Crystal & Space group & System & Theory & Remark & Result \\
\hline
Na-Au-Ga compound NaAu$_{2}$Ga$_{2}$ & Pmmn & no spin & DFT-r2SCAN & - & formation energy -0.33 eV/atom \\
Ba$_{3}$Ti$_{2}$Tc$_{2}$O$_{11}$ (barium titanium technetium oxide) & Pm & - & r²SCAN+U & - & calculated band gap 0.73 eV \\
VP$_{2}$O$_{7}$ & P2$_{1}$/c & - & r²SCAN+U & the magnetic order is undecided & magnetic moment 0.10 μB/atom \\
TlC$_{3}$F & P$\bar{3}$m1 & - & r²SCAN+rVV10 & - & bulk modulus 65 GPa \\
Ba$_{2}$FePtO$_{6}$ (barium iron platinum oxide) & R$\bar{3}$m & - & DFT-r2SCAN & - & formation energy -1.98 eV/atom \\
rock-salt gadolinium antimonide & - & - & DFT-r2SCAN & - & magnetic moment 0.00 μB/atom \\
BaLaSb3 & Fmmm & - & DFT-PBE & - & density 6.09 g/cm³; energy above competing phases 75 meV/atom; cohesive energy 3.72 eV/atom; states at Fermi level 0.44 per eV per atom \\
K$_{2}$MnSe$_{4}$ (potassium manganese selenide) & I$\bar{4}$2d & - & DFT-r2SCAN & - & formation energy -0.92 eV/atom \\